DFT results

Ge2SbGaTe5 [P3m1, trigonal] by LDA → density of states within about 0.2 eV of the Fermi level 0.269 states/eV per atom
Mn2CoGaN [P4/mmm], +6.75% shear strain between [100] and [001] by PBEsol → density of states within about 0.2 eV of the Fermi level 0.876 states/eV per atom, spin polarisation near the Fermi level -5.27 %, largest spin moment on one atom 1.672 μB
HfNb3Si3Ge [Pm], -0.5% uniaxial strain along [010] by WC → density of states within about 0.2 eV of the Fermi level 0.574 states/eV per atom
V3C2F [P-4m2, tetragonal] by WC → density of states within about 0.2 eV of the Fermi level 0.886 states/eV per atom, spin polarisation near the Fermi level 16.59 %, largest spin moment on one atom 0.539 μB
TiMoVN3 [Imm2, orthorhombic] by AM05 → density of states within about 0.2 eV of the Fermi level 0.625 states/eV per atom
NiFe [Pmmn, orthorhombic] by r2SCAN → density of states within about 0.2 eV of the Fermi level 0.718 states/eV per atom, mean Fermi velocity 3.458 10⁵ m/s, spin polarisation near the Fermi level -61.93 %, largest spin moment on one atom 2.820 μB [experiment: Fe0.5Ni0.5 (alloy, Fm-3m): ordered moment = 2.54 μB (single crystal, for Fe, 300 K, disordered, neutron scattering)]
LaErPAs [R3m, rhombohedral], ε_[0001] = +1.5%, uniaxial by r2SCAN (remark: doubtful) → density of states within about 0.2 eV of the Fermi level 1.257 states/eV per atom, spin polarisation near the Fermi level -90.07 %
CuScAsCl, sheet by LDA → density of states within about 0.2 eV of the Fermi level 0.945 states/eV per atom